Simulation summary

pristine Mo(100) after an uptake of 5.1 Cl atoms nm⁻², recoil ejection of Cl from the surface, kick along the outward normal to the Cl atom, which has 2 Cl-Mo bonds to the surface and is outermost, 0.79 nm² cell at 0 K, one trajectory after a recoil of 4.962 eV / r2SCAN molecular dynamics / mag. moment on the Cl (atomic spheres, 10.16 fs) 0.00 μB / mag. moment on the Cl (atomic spheres, 22.25 fs) 0.00 μB / mag. moment on the Cl (atomic spheres, 36.76 fs) 0.00 μB / mag. moment on the Cl (atomic spheres, 51.25 fs) 0.00 μB / mag. moment on the Cl (atomic spheres, 71.91 fs) 0.00 μB
chlorinated α-Al2O3(0001), with 5.1 terminal Cl and 5.1 bridging OH per nm², recoil ejection of Cl from the surface, kick along the outward normal to the Cl atom, which has 1 Cl-Al bond to the surface and is outermost, 1.37 nm² cell at 0 K, one trajectory after a recoil of 6.463 eV / r2SCAN molecular dynamics / mag. moment on the Cl (atomic spheres, 8.8 fs) 0.00 μB / mag. moment on the Cl (atomic spheres, 19.3 fs) 0.00 μB / mag. moment on the Cl (atomic spheres, 31.3 fs) 0.00 μB / mag. moment on the Cl (atomic spheres, 47.8 fs) 0.34 μB / mag. moment on the Cl (atomic spheres, 67.3 fs) 0.44 μB
initially bare amorphous InGaZnO4, then modified (added HCl: 0.9 per nm²), recoil ejection of Cl from the surface, kick along the outward normal to the Cl atom, which has 2 Cl-Zn bonds to the surface and is outermost, 1.16 nm² cell at 0 K, one trajectory after a recoil of 4.865 eV / r2SCAN molecular dynamics (remark: the fragment may still share charge with the slab where its flight was stopped; a learned potential made the glass) / mag. moment on the Cl (atomic spheres, 10.3 fs) 0.00 μB / mag. moment on the Cl (atomic spheres, 22.3 fs) 0.00 μB / mag. moment on the Cl (atomic spheres, 34.3 fs) 0.00 μB / mag. moment on the Cl (atomic spheres, 50.8 fs) 0.00 μB / mag. moment on the Cl (atomic spheres, 68.8 fs) 0.00 μB / mag. moment on the Cl (atomic spheres, 89.8 fs) 0.34 μB